DFT results

- β1-K2UF6: HSE06 calculated energy band gap 3.5 eV
- In6GaAs6Sb (R3m), +1.2% biaxial strain in the (0001) plane: HSE06 calculated energy band gap 0.0 eV
- trigonal SnMo2S5Te (P3m1, No. 156): PBEsol+DMFT calculated energy band gap 0.0 eV
- tetragonal Ni2Al3 (I4/mmm, No. 139), uniaxial [100] strain of -2.4%: r²SCAN calculated energy band gap 0.0 eV
- tetragonal Fe3Pd5 (P4/mmm, No. 123), -2.4% strain along [100], no Poisson relaxation: r²SCAN calculated energy band gap 0.0 eV
- tetragonal CuNiO2 (I4122, No. 98), biaxial ε∥ = +1%, (100) plane: HISS calculated energy band gap 0.0 eV [experiment: CuNiO2 (phase not stated): band gap 2.4 eV (sol-gel film on p-Si)]
- monoclinic CsAg2AuS2 (C2/c, No. 15): r2SCANh calculated energy band gap 2.7 eV
- tetragonal CSe2 (P42/mnm, No. 136), relaxed from P41212: HSE06 calculated energy band gap 2.6 eV